Simulation summary

We ran r²SCAN+rVV10 on the ligand transfer O* + Hacac → O-H* + acac*, which hands acac to a top Ti atom (originally bonded to 5 O) on bare rutile TiO2(110) (1.15 nm² cell) (remark: sensitive to the slab's thickness) and found that its oxygen-titanium distance in the transition-state geometry, for the bond that forms is 2.06 angstrom, its hydrogen-oxygen distance in the transition-state geometry, for the bond that forms is 1.77 angstrom, its H-O separation at the saddle point (bond broken in the reaction) is 1.00 angstrom and its lower bound on the imaginary frequency of the transition state is 143 cm-1. When the etch step *Ti + *OH + HBr(g) → *Ti-Br + H2O(g) (HBr turning OH into H2O, with its Br going to Ti; once the site has reacted with 1 HBr) on bare tetragonal SrTiO3(001), TiO2-ended (1.21 nm² cell) is calculated with r²SCAN+rVV10 (remark: the reference surface relaxed to a lower form), the O–Ti distance at the saddle point, longer of two bonds broken by the reaction is 2.27 angstrom and the lower bound on the imaginary frequency of the transition state is 125 cm-1.